Computed values

1. Y6AgIn5 (Cmmm), +0.8% [001] uniaxial strain: PBEsol density of electronic states g(E) within roughly 0.4 eV on either side of the Fermi level 0.662 states/eV per atom
2. Mn4CoNi15 (P4/mmm): SOGGA density of electronic states g(E) within roughly 0.4 eV on either side of the Fermi level 1.154 states/eV per atom, spin polarization near the Fermi level -9.27 %, largest atomic spin magnetic moment 3.165 μB
3. Sn2Hg6Se6TeS (Imm2): r²SCAN density of electronic states g(E) within roughly 0.4 eV on either side of the Fermi level 0.275 states/eV per atom
4. VW3S2Se6 (P-6m2): rev-vdW-DF2 density of electronic states g(E) within roughly 0.4 eV on either side of the Fermi level 0.146 states/eV per atom, spin polarization near the Fermi level -6.75 %, largest atomic spin magnetic moment 0.816 μB
5. Zr8Cu2GaPd (P422): PBEsol density of electronic states g(E) within roughly 0.4 eV on either side of the Fermi level 1.205 states/eV per atom
6. Ti3TaSe8 (P-3m1), cell parameters taken from Hf3TaSe8: r2SCAN+rVV10 density of electronic states g(E) within roughly 0.4 eV on either side of the Fermi level 0.459 states/eV per atom
7. Nb4W2Si3Ge (Amm2): HISS density of electronic states g(E) within roughly 0.4 eV on either side of the Fermi level 0.428 states/eV per atom
8. C12H8N2Te4 (P-1), at 1 gigapascals: r2SCAN+D3(BJ) density of electronic states g(E) within roughly 0.4 eV on either side of the Fermi level 0.082 states/eV per atom
9. Cu2SiTe3 (Cm), Cm order: BEEF-vdW density of electronic states g(E) within roughly 0.4 eV on either side of the Fermi level 0.344 states/eV per atom
10. MoWB4 (R-3m), R-3m site ordering, fraction of unlike pairs = 14%: vdW-DF-C09 density of electronic states g(E) within roughly 0.4 eV on either side of the Fermi level 0.287 states/eV per atom
11. Ru3Pd3Al5Sn (Cmm2), biaxial ε∥ = -0.5%, (001) plane: PBEsol density of electronic states g(E) within roughly 0.4 eV on either side of the Fermi level 0.261 states/eV per atom, total energy per atom referenced to zero strain 0.735 meV atom⁻¹, average in-plane normal stress (+ tensile, − compressive) -1.623 GPa
12. FeBiO4 (I41/a): PBEsol density of electronic states g(E) within roughly 0.4 eV on either side of the Fermi level 0.426 states/eV per atom, spin polarization near the Fermi level 53.55 %, arithmetic mean of the Voigt and Reuss shear moduli 34.88 GPa, E_Hill 95.51 GPa, single-crystal elastic constant C11 185.7 GPa, single-crystal elastic constant C12 144.4 GPa
13. Ta16Cu2Au2AlGa3 (I422): PBEsol density of electronic states g(E) within roughly 0.4 eV on either side of the Fermi level 0.674 states/eV per atom
14. Sn3Ti3C4Ge2 (P3m1), at 1 gigapascals: HSE06 density of electronic states g(E) within roughly 0.4 eV on either side of the Fermi level 0.332 states/eV per atom
15. ZrW2PtS8 (P3m1): LDA density of electronic states g(E) within roughly 0.4 eV on either side of the Fermi level 0.285 states/eV per atom
16. W4BC (P2/c), -0.75% biaxial strain in the (100) plane: PBEsol density of electronic states g(E) within roughly 0.4 eV on either side of the Fermi level 0.434 states/eV per atom, total energy per atom referenced to zero strain 2.423 meV atom⁻¹, average in-plane normal stress (+ tensile, − compressive) -3.841 GPa